Calculated properties

monoclinic TlCa4GdTh3Br23 (Pm, monoclinic) was studied in r²SCAN+rVV10 (remark: the magnetic order is undecided), where its net moment equals 0.25 μB per atom.
trigonal Dy5Co(BO3)6 (P-3, trigonal) was studied in r²SCAN, where its density equals 6.11 g/cm³ and its energy above competing phases equals 64 meV/atom.
Within learned potential, on a structure that it relaxed and DFT didn't, a (001) slab of tetragonal Sc2ZrRu2Zn2 (I4/mmm, tetragonal) (slab: large) is found to have an adsorption energy of H by a learned potential, on a structure that it relaxed and DFT didn't of -0.51 eV, an adsorption energy of CO by a learned potential, on a structure that it relaxed and DFT didn't of -2.78 eV and an adsorption energy of H less that of CO by a learned potential, on a structure that it relaxed and DFT didn't of 2.27 eV.
Ni16Ag3Sn3As7 (R3m) was studied in r²SCAN, where its bulk modulus equals 148 GPa.
tetragonal CrO(PO4) (P4/n, tetragonal) was studied in HSE, where its calculated least direct gap equals 3.29 eV.
Within r²SCAN+rVV10, LiMgCd2BeInS6 (P2/m) is found to have an energy of formation of -1.01 eV per atom.
hexagonal Ca2AgAsSe (P6_3/mmc, hexagonal) was studied in HSE, where its energy of formation equals -1.35 eV per atom.
Experimentally, CuInTe2 (I-42d) has a formation enthalpy of -107.1 kJ/mol, or -0.2775 eV/atom. Within r²SCAN, chalcopyrite copper indium ditelluride is found to have an energy of formation of -0.37 eV per atom.
Within r²SCAN, trigonal TlAl2N2 (P3m1, trigonal) is found to have a shear modulus of 34 GPa and a Young's modulus of 89 GPa.
Within an optimally tuned hybrid (PBE-based), cubic Ag3ReO4Te (P2_13, cubic) is found to have a tuned share of exact exchange at short range of 27.4 % and a spread of the Wannier function that it's tuned on of 3.71 Å².
orthorhombic Rb2SnBr4 (Cmmm, orthorhombic) was studied in r²SCAN+rVV10, where its elongation of the equilibrium shape equals 1.25, its flatness of the equilibrium shape equals 1.1, its share of the equilibrium shape on its main form of face equals 66 %, its mean surface energy of the equilibrium shape equals 0.14 J/m² and its formation energy of a 5 nm particle equals -1.414 eV per atom.
MnScVO4 (P4122) was studied in r²SCAN (remark: the magnetic order is undecided), where its net moment equals 0.43 μB per atom.